We ran PBEsol on PtPdNi2 (space group C2/m) (+2% uniaxial strain along [100]) and found that its DOS near E_F (about ±0.2 eV) is 1.540 states/eV per atom, its average Fermi velocity is 2.571 10⁵ m/s, its spin polarization ratio near the Fermi energy is -69.13 %, its maximum local spin moment is 0.785 μ_B, its strain energy is 4.643 meV per atom and its uniaxial stress σ (positive in tension) is 5.602 GPa.
We ran rev-vdW-DF2 on α-Ta and found that its DOS near E_F (about ±0.2 eV) is 1.330 states/eV per atom and its average Fermi velocity is 6.009 10⁵ m/s.
We ran PBEsol on L12 PtNi3 (space group Pm-3m) and found that its DOS near E_F (about ±0.2 eV) is 1.647 states/eV per atom, its average Fermi velocity is 2.530 10⁵ m/s, its spin polarization ratio near the Fermi energy is -67.50 % and its maximum local spin moment is 0.762 μ_B.
When CoPdTe4 (space group P2/m) ((001) in-plane biaxial strain of -0.8%) is calculated with PBE, the DOS near E_F (about ±0.2 eV) is 0.406 states/eV per atom.